Calculated properties

Task: estimate the DFT (r2SCAN) result for CaCu5 [R32].
Answer: average Bader volume of Ca 11.4 Å^3 and average Bader volume of Cu 14.7 Å^3

Q: What does DFT (r2SCAN) give for monoclinic Cu2Na2Se4Ti [#12]?
A: The average Bader volume of Na is 9.7 Å^3, the average Bader volume of Cu is 13.2 Å^3, the average Bader volume of Ti is 10.2 Å^3 and the average Bader volume of Se is 30.9 Å^3.

Task: estimate the DFT (r2SCAN) result for tetragonal Ca2Cu4Ga3Sn [#115].
Answer: average Bader volume of Ca 14.1 Å^3, average Bader volume of Cu 17.9 Å^3, average Bader volume of Ga 19.5 Å^3 and average Bader volume of Sn 24.3 Å^3

Q: What does DFT (r2SCAN) give for tetragonal S4Sc3 [#139]?
A: The average Bader volume of Sc is 10.2 Å^3 and the average Bader volume of S is 26.8 Å^3.

Task: estimate the r²SCAN+rVV10 result for monoclinic Ag2GeHgS2Te2 [#5].
Answer: average Bader volume of Ag 22.4 Å^3, average Bader volume of Hg 27.2 Å^3, average Bader volume of Ge 16.8 Å^3, average Bader volume of Te 35.6 Å^3 and average Bader volume of S 25.7 Å^3

Task: estimate the DFT (r2SCAN) result for YAl8 [I4/mmm].
Answer: average Bader volume of Y 15.9 Å^3 and average Bader volume of Al 18.0 Å^3

Task: estimate the DFT (r2SCAN) result for monoclinic Ga2Sn5Sr5 [#12].
Answer: average Bader volume of Sr 22.0 Å^3, average Bader volume of Ga 26.7 Å^3 and average Bader volume of Sn 44.8 Å^3

Task: estimate the DFT (r2SCAN) result for orthorhombic Gd3O7Ta [#63].
Answer: average Bader volume of Gd 14.5 Å^3, average Bader volume of Ta 8.8 Å^3 and average Bader volume of O 13.8 Å^3

Task: estimate the DFT (r2SCAN) result for FePdPt2 [R3m].
Answer: average Bader volume of Fe 10.4 Å^3, average Bader volume of Pd 14.8 Å^3 and average Bader volume of Pt 16.6 Å^3

Task: estimate the DFT (r2SCAN) result for triclinic O11Sn4Sr4 [#1].
Answer: average Bader volume of Sr 16.5 Å^3, average Bader volume of Sn 12.6 Å^3 and average Bader volume of O 13.9 Å^3

Q: What does DFT (r2SCAN) give for orthorhombic AuGaNi [#63]?
A: The average Bader volume of Ni is 11.5 Å^3, the average Bader volume of Au is 19.7 Å^3 and the average Bader volume of Ga is 12.4 Å^3.

Task: estimate the r²SCAN+rVV10 result for monoclinic C12H6O4S4 [#14].
Answer: average Bader volume of C 11.3 Å^3, average Bader volume of H 5.9 Å^3, average Bader volume of O 18.7 Å^3 and average Bader volume of S 15.5 Å^3

Q: What does r²SCAN+U+rVV10 give for trigonal Cl6CrInSn [#149]?
A: The average Bader volume of In is 30.4 Å^3, the average Bader volume of Cr is 9.3 Å^3, the average Bader volume of Sn is 22.8 Å^3 and the average Bader volume of Cl is 31.5 Å^3.

Task: estimate the DFT (r2SCAN) result for rhombohedral F9FrRa2Zn2 [#160].
Answer: average Bader volume of Fr 30.9 Å^3, average Bader volume of Ra 26.3 Å^3, average Bader volume of Zn 8.8 Å^3 and average Bader volume of F 13.8 Å^3

Q: What does DFT (r2SCAN) give for Nd2W2O9 [P21/c]?
A: The average Bader volume of Nd is 16.0 Å^3, the average Bader volume of W is 8.9 Å^3 and the average Bader volume of O is 13.1 Å^3.

Task: estimate the r²SCAN+rVV10 result for triclinic C11H16N4O [#2].
Answer: average Bader volume of C 9.2 Å^3, average Bader volume of H 5.9 Å^3, average Bader volume of O 16.1 Å^3 and average Bader volume of N 11.7 Å^3